Calculated properties

According to r2SCAN, Sr3Mg2In4 (C2/m) has a L* of 79, a CIELAB a* (+ red, − green) of 1, a b* coordinate in CIELAB colour space of 2 and a colour coordinate C* (CIELAB) of 2.
According to r2SCAN, Al4AuLaGe2 (R-3m) has an atomic volume of 20.8 Å3/atom.